{"formula": "Ge5SiAsP5", "case": "P-site S (SP) (site 2 of 5) in a sheet, 6.67% S-doped", "xc": "PBE", "vertical distance between the top and bottom atoms [Å]": 5.050, "avg. dopant–NN distance (3 neighbors) [Å]": 2.345, "relative change in area per atom [%]": 0.521}
{"formula": "In2GaSe4", "case": "neutral Se vacancy (VSe) (next to 1 Ga) in a sheet, cell size N_atoms = 28", "xc": "PBEsol", "vertical distance between the top and bottom atoms [Å]": 10.22, "max. displacement of host atoms [Å]": 1.378}
{"formula": "NbS2", "case": "neutral Nb vacancy (VNb) in a sheet, cell size N_atoms = 36", "xc": "PBE", "vertical distance between the top and bottom atoms [Å]": 3.172, "average outward displacement of the defect's nearest neighbors [Å]": 0.010, "max. displacement of host atoms [Å]": 0.304}
{"formula": "W4Se7S", "case": "W-site Sb (SbW) (next to 6 Se) in a sheet, 8.33% Sb-doped", "xc": "PBEsol", "vertical distance between the top and bottom atoms [Å]": 3.370, "avg. dopant–NN distance (6 neighbors) [Å]": 2.685, "relative change in area per atom [%]": 3.691}
{"formula": "MoSTe", "case": "S-site P (PS) in a sheet, 25% P-doped", "xc": "PBEsol", "vertical distance between the top and bottom atoms [Å]": 3.342, "avg. dopant–NN distance (3 neighbors) [Å]": 2.385, "relative change in area per atom [%]": 1.977}
{"formula": "GeBi2Te4", "case": "neutral Te-on-Bi antisite (TeBi) in a sheet, +1% in-plane biaxial strain, 28-atom supercell", "xc": "PBEsol", "vertical distance between the top and bottom atoms [Å]": 10.77, "average outward displacement of the defect's nearest neighbors [Å]": -0.002, "max. displacement of host atoms [Å]": 0.108}
{"formula": "AlCl3", "case": "Al-site Ge (GeAl) in a sheet, 12.5% Ge-doped", "xc": "PBE", "vertical distance between the top and bottom atoms [Å]": 2.791, "avg. dopant–NN distance (6 neighbors) [Å]": 2.489, "relative change in area per atom [%]": 1.624}
{"formula": "HfNbSe4", "case": "Se-site Br (BrSe) (next to 1 Hf and 2 Nb) in a sheet, 4.17% Br-doped", "xc": "PBE", "remark": "doubtful: the cells may differ in a second way, such as a distortion that only some of them made, so their differences needn't come from the stated change", "vertical distance between the top and bottom atoms [Å]": 3.446, "avg. dopant–NN distance (3 neighbors) [Å]": 2.879, "relative change in area per atom [%]": 0.762}
{"formula": "CrOCl", "case": "Se substituting for Cl in a sheet, 12.5% Se", "xc": "LDA", "vertical distance between the top and bottom atoms [Å]": 5.105, "avg. dopant–NN distance (2 neighbors) [Å]": 2.298, "relative change in area per atom [%]": -0.139}
{"formula": "PtSe2", "case": "neutral Pt vacancy in a sheet, 36-atom cell", "xc": "PBE", "vertical distance between the top and bottom atoms [Å]": 3.674, "average outward displacement of the defect's nearest neighbors [Å]": -0.092, "max. displacement of host atoms [Å]": 0.653}
{"formula": "In", "case": "(0001) film, about 14 Å thick, with Ag for the outermost In", "xc": "PBE", "remark": "doubtful", "vertical distance between the top and bottom atoms [Å]": 9.912}
{"formula": "GaSe", "case": "neutral Se vacancy in a sheet, 36-atom cell", "xc": "PBEsol", "vertical distance between the top and bottom atoms [Å]": 4.894, "average outward displacement of the defect's nearest neighbors [Å]": -0.305, "max. displacement of host atoms [Å]": 0.345}
{"formula": "SnZnS2", "case": "Sn-site In (InSn) in a sheet, 25% In-doped", "xc": "PBE", "vertical distance between the top and bottom atoms [Å]": 5.050, "avg. dopant–NN distance (3 neighbors) [Å]": 2.607, "relative change in area per atom [%]": 0.274}
{"formula": "ZnIn2S4", "case": "neutral Zn vacancy in a sheet, 28-atom cell", "xc": "LDA", "vertical distance between the top and bottom atoms [Å]": 9.334, "average outward displacement of the defect's nearest neighbors [Å]": 0.055, "max. displacement of host atoms [Å]": 0.103}
{"formula": "BiSbSeTe2", "case": "neutral Bi vacancy (VBi) in a sheet, cell size N_atoms = 35", "xc": "PBE", "vertical distance between the top and bottom atoms [Å]": 7.219, "average outward displacement of the defect's nearest neighbors [Å]": -0.227, "max. displacement of host atoms [Å]": 0.585}
{"formula": "LiPO2H2", "sg": "#12", "case": "sheet, 2-layer slab", "xc": "PBE+D3(BJ)", "vertical distance between the top and bottom atoms [Å]": 11.22, "mean interlayer distance [Å]": 6.016}
{"formula": "MoSeTe", "case": "neutral Mo-on-Se antisite (MoSe) in a sheet, cell size N_atoms = 36", "xc": "PBEsol", "vertical distance between the top and bottom atoms [Å]": 3.569, "average outward displacement of the defect's nearest neighbors [Å]": 0.012, "max. displacement of host atoms [Å]": 0.072}
{"formula": "Hf3S4Se2", "case": "S-site Br (BrS) (site 1 of 2) in a sheet, 8.33% Br-doped", "xc": "PBEsol", "vertical distance between the top and bottom atoms [Å]": 3.259, "avg. dopant–NN distance (3 neighbors) [Å]": 2.803, "relative change in area per atom [%]": -0.017}
{"formula": "Pt4SeS7", "case": "neutral Se-on-S antisite (SeS) (site 3 of 3) in a sheet, cell size N_atoms = 36", "xc": "PBE", "vertical distance between the top and bottom atoms [Å]": 2.858, "average outward displacement of the defect's nearest neighbors [Å]": 0.009, "max. displacement of host atoms [Å]": 0.038}
{"formula": "Bi3SbTe6", "case": "neutral Te vacancy (VTe) (site 1 of 6) in a sheet, cell size N_atoms = 20", "xc": "PBE", "vertical distance between the top and bottom atoms [Å]": 7.504, "average outward displacement of the defect's nearest neighbors [Å]": -0.087, "max. displacement of host atoms [Å]": 0.302}
{"formula": "GeS", "case": "S-site Sb (SbS) in a sheet, 6.25% Sb-doped", "xc": "r2SCAN", "vertical distance between the top and bottom atoms [Å]": 3.092, "avg. dopant–NN distance (3 neighbors) [Å]": 2.765, "relative change in area per atom [%]": -1.859}
{"formula": "HfZrO3Te", "case": "neutral Hf vacancy (VHf) in a sheet, cell size N_atoms = 24", "xc": "PBEsol", "vertical distance between the top and bottom atoms [Å]": 5.936, "average outward displacement of the defect's nearest neighbors [Å]": 0.214, "max. displacement of host atoms [Å]": 0.274}
{"formula": "PtS2", "case": "neutral Pt vacancy in a sheet, 36-atom cell", "xc": "PBE", "vertical distance between the top and bottom atoms [Å]": 2.561, "average outward displacement of the defect's nearest neighbors [Å]": 0.120, "max. displacement of host atoms [Å]": 0.121}
{"formula": "W2MoS6", "case": "W-site Bi (BiW) (site 1 of 2) in a sheet, 16.7% Bi-doped", "xc": "r2SCAN", "vertical distance between the top and bottom atoms [Å]": 3.183, "avg. dopant–NN distance (6 neighbors) [Å]": 2.683, "relative change in area per atom [%]": 6.494}
{"formula": "MoSe2", "case": "Mo-site Fe (FeMo) in a sheet, 25% Fe-doped", "xc": "PBE", "vertical distance between the top and bottom atoms [Å]": 3.373, "avg. dopant–NN distance (6 neighbors) [Å]": 2.477, "relative change in area per atom [%]": 0.460}
{"formula": "NbSe2", "case": "Se-site As (AsSe) in a sheet, 12.5% As-doped", "xc": "PBEsol", "vertical distance between the top and bottom atoms [Å]": 3.380, "avg. dopant–NN distance (3 neighbors) [Å]": 2.541, "relative change in area per atom [%]": -0.140}
{"formula": "LuLaTe6", "case": "neutral Te vacancy (VTe) (next to 4 La and 1 Lu) in a sheet, cell size N_atoms = 32", "xc": "PBE", "vertical distance between the top and bottom atoms [Å]": 9.339, "average outward displacement of the defect's nearest neighbors [Å]": 0.124, "max. displacement of host atoms [Å]": 0.247}
{"formula": "beta-H2CdO2", "case": "sheet, 3-layer slab", "xc": "r2SCAN+D3(BJ)", "vertical distance between the top and bottom atoms [Å]": 13.34, "mean interlayer distance [Å]": 4.592}
{"formula": "Mg3H2Cl4", "case": "(100) film, approximately 7 Å thick, indexed in the ordered unit cell, with I on the outermost Cl sites", "xc": "PBEsol", "vertical distance between the top and bottom atoms [Å]": 8.540, "distance from a substituted site to the nearest host atom in the film [Å]": 2.670}
{"formula": "Hf2P3I3", "sg": "#6", "case": "sheet, 3-layer slab", "xc": "PBE+D3(BJ)", "vertical distance between the top and bottom atoms [Å]": 24.82}
{"formula": "H3OF", "sg": "#62", "case": "sheet, 1 ML", "xc": "PBE+D3(BJ)", "vertical distance between the top and bottom atoms [Å]": 1.780, "unit-cell parameter a [Å]": 4.125, "b [Å]": 6.764}
{"formula": "WSeTe", "case": "neutral Se-on-Te antisite in a sheet, 36-atom cell", "xc": "PBEsol", "vertical distance between the top and bottom atoms [Å]": 3.779, "average outward displacement of the defect's nearest neighbors [Å]": -0.011, "max. displacement of host atoms [Å]": 0.067}